compound, symmetry, case, functional, remark, result
the gas-phase dissociation CH2OMe → HCHO + CH3, -, parent molecule: methoxymethyl radical, CCSD(T)//ωB97X-D3(BJ), not checked against measurements, bond dissociation energy D_0 0.29 eV
clean Ru(0001), -, "C atom (in C6H18N3Sn; bonded to 3 H and N; one of 6 alike) of reacted Sn(NMe2)4 (split into C6H18N3Sn (on Ru) and C2H6N (on Ru)), areal coverage of 0.99 per square nanometer", PBEsol ΔSCF on r²SCAN+rVV10 geometries, not checked against measurements; other products may be lower, vacuum-referenced C 1s binding-energy shift (using the adsorbate-free surface work function) relative to C bonded to 3 H and N in gaseous Sn(NMe2)4 -0.55 eV
4H-SiC, P63mc, "Zr on Si's site, 4H polytype, quasi-cubic (k) Si site, neutral, 1e20 defects/cm³", r²SCAN + T-matrix and Boltzmann transport, this method missed its lab check, lattice thermal conductivity perpendicular to the c axis at 300 K 175 W m⁻¹ K⁻¹; lattice thermal conductivity along the c axis at 300 K 150 W m⁻¹ K⁻¹
gas-phase dissociative ionization e⁻ + BH3(NHMe2) → BH3 + HNMe2⁺ + 2 e⁻, -, -, CCSD(T)//ωB97X-D3(BJ), not checked against measurements, 0 K thermochemical threshold energy 9.82 eV
"dehydrated amorphous SiO2 with strained, exposed Si sites and 1.4 free OH/nm²", -, "surface O atom (bonded to H and Si; donating an H bond to O; 2.5 Å below the adsorbate-free surface's top heavy atom) beside reacted EtCOOH (split into C3H5O2 (on Si) and H (on O)), areal coverage of 0.69 per square nanometer", r²SCAN+rVV10, "one small patch, and a learned potential made the glass; the surface is metastable, as it has a lower form; other products may be lower", r(O-H) 0.97 Å; r(O-Si) 1.61 Å; hydrogen-bond distance from the donated H to the O acceptor 1.73 Å
pair of neutral Na and Zr atoms in vacuum, -, "lowest state found, E(AB) − E(A) − E(B)", scalar-relativistic ωB97M-V, not checked against measurements, interaction energy ΔE_int at 0.2 Å 8353.5 eV; interaction energy ΔE_int at 0.25 Å 5206.2 eV; interaction energy ΔE_int at 0.3 Å 3395.3 eV; interaction energy ΔE_int at 0.35 Å 2317.3 eV; interaction energy ΔE_int at 0.4 Å 1650.1 eV; interaction energy ΔE_int at 0.45 Å 1215.6 eV
SiI2* → SiI* + I* step on the Ni-terminated δ-Ni2Si(100) slab (axes b < a < c), -, -, RPBE//rev-vdW-DF2, not checked against measurements; a bond is so stretched that an adsorbate may be little more than its pieces, ΔEr (each adsorbed species calculated separately) -0.43 eV
"acetylacetone (enol) adsorbed on bare TiN(111), ending in Ti", -, "molecular adsorption, coverage 1.08 nm⁻²", r²SCAN+rVV10, "may include a change of the slab's magnetic state; the slab's magnetism is unchecked; the slab's magnetism is probably much exaggerated; at best metastable, as a reacted form is lower in r2SCAN+rVV10", "Bader net charge on the adsorbed molecule or its fragments -2.33 e; Φ(with adsorbate) − Φ(without adsorbate) -1.06 eV; adsorbate magnetic moment, Hirshfeld spin analysis, magnitude 0.12 μB"
reaction RuI3* → RuI2* + I* on Ru/Si-terminated CsCl-type RuSi(110), -, -, r²SCAN+rVV10//rev-vdW-DF2, this method puts whole depositions too far uphill, ΔEr (each adsorbed species calculated separately) -0.03 eV
short-circuited Ru(0001)/Hf0.5Zr0.5O2(111)/Ru(0001) capacitor with a polar Pca2_1 film, -, "10 cation planes thick, ordered alloy, hcp Ru strained to fit the film, abrupt single-domain model, polarization counted from cubic fluorite, at the interface that the polarization points toward", r²SCAN+rVV10, not checked against measurements, vertical distance between the outermost film cations and the electrode's surface plane 2.80 Å; buckling of the interfacial electrode plane 0.16 Å; areal charge density σ of the nearer electrode half from Bader analysis -0.73 e/nm²; mean QTAIM charge of the outermost O atoms in the film -1.27 e; maximum vertical offset Δz of the film's O from its outermost cations (positive toward the electrode) 0.79 Å
amorphous InGaZnO4, -, "O atom (bonded to 1 In, 1 Ga and 1 Zn; 2.95 Å from the defect) at interstitial H (charge +1; as a hydroxyl; nearest metals Zn at 2.3 Å, Zn at 2.4 Å, Zn at 2.5 Å, In at 2.5 Å and In at 2.7 Å)", r²SCAN, such values missed their lab check; a learned potential made the glass, oxygen-17 quadrupolar coupling C_Q 4.37 MHz; quadrupole asymmetry parameter η 0.64
free-standing (110) film of 10 cation layers cut from zinc blende (F-43m) AlN, -, "Miller indices referred to a 4.4 × 4.4 × 4.4 Å cell, 2×2 surface cell, 5 H2O adsorbed per 54 Å² cell on each surface", r²SCAN+rVV10, not checked against measurements, "total energy minus the energies of bulk wurtzite (B4, P63mc) and isolated H2O at 0 K -224.3 meV per cation; energy of the crystal that it was cut from relative to the bulk wurtzite (P63mc) phase 47.6 meV per cation"
gas-phase dissociative ionization e⁻ + GaBr3(NHMe2) → GaBr2(NHMe2)⁺ + Br + 2 e⁻, -, -, r²SCAN-D4//ωB97X-D3(BJ), not checked against measurements, 0 K thermochemical threshold energy 10.19 eV
aqueous cleavage of the B-N bond of B(NH2)(OH)-NHB(NH2)2 (a cluster model of boron nitride) by HF with H3O⁺, -, "3 extra explicit H2O, [preassociated etchant] = 1 M, associative mechanism", r²SCAN-D4/SMD//B3LYP-D4, this method missed its lab check, "G_rel of the reactant complex (RC) at 25 °C, with the infinitely separated reactants set to zero -25.0 kJ mol⁻¹; free energy of the B–F bond-forming transition state TS1 relative to the isolated reactants at 25 °C -17.2 kJ mol⁻¹; Gibbs free energy at 25 °C of adduct intermediate Int1 referenced to the infinitely separated reactants -68.9 kJ mol⁻¹; G(TS2, 3 H transfers) − G(separated reactants) at 25 °C -35.3 kJ mol⁻¹; G(INT2, adduct) − G(separated reactants) at 25 °C -81.1 kJ mol⁻¹; G_rel of the product complex (25 °C, reference: infinitely separated reactants) -100.0 kJ mol⁻¹"
thermal ALD process for NbSi2 with NbBr5 as the first precursor and SiH3N(CH3)2 as the second reactant on Si-terminated NbSi2(10-12), -, "doses: 10 Pa for 2 s then 100 Pa for 10 s, with 5 s purges", a mean-field microkinetic model on RPBE//rev-vdW-DF2 (worse than guessing on published processes), "this model missed its lab check; some by-products' volatility is assumed; saturation is unsure, as dense layers rebuild the surface; etching, with solid Si3N4 favoured; that may be false, as this functional puts deposition too far uphill", net Nb growth per cycle at 200 °C -2.5 atoms/nm²; net Si growth per cycle at 200 °C -5.0 atoms/nm²
gaseous SiCl(OMe)2⁻, -, "singlet, anion of: chlorodimethoxosilicon", ωB97X-D3(BJ), -, Si partial atomic charge (Hirshfeld) 0.03 e; Cl partial atomic charge (Hirshfeld) -0.39 e; Hirshfeld fragment charge of each methoxido ligand -0.32 e